DFT results

When the initial uptake of bis(ethylcyclopentadienyl)ruthenium after the inhibitor pyridine (100 Pa; a layer with a one-molecule gap in each cell wherever it stays) on bare Cu(111) versus methylated amorphous SiO2 (a model of SiOCH), with 2.8 Si-CH3 and 1.4 OH per nm² (precursor at 10 Pa) is calculated with transition-state theory on rev-vdW-DF2//r2SCAN+rVV10 (no better than guessing on published processes) (remark: this method missed its lab check on sticking probabilities; first steps on ideal surfaces, not a film's selectivity; one patch of a glass that a learned potential made; the limits are for a further step that takes 1 s or no time; the slab may have a lower form; this approach missed its lab check on selectivity; uptake on Cu(111) is rough; uptake on SiOCH may be too high), the lower limit of log10 of the uptake-rate ratio Cu(111)/SiOCH at 150 °C is 12.1, the lower limit of log10 of the uptake-rate ratio Cu(111)/SiOCH at 250 °C is 11.2, the lower limit of log10 of the uptake-rate ratio Cu(111)/SiOCH at 350 °C is 8.9, the upper bound for the uptake rate on Cu(111) relative to that on SiOCH, as log10, at 150 °C is 17.2, the upper bound for the uptake rate on Cu(111) relative to that on SiOCH, as log10, at 250 °C is 13.0 and the upper bound for the uptake rate on Cu(111) relative to that on SiOCH, as log10, at 350 °C is 10.4.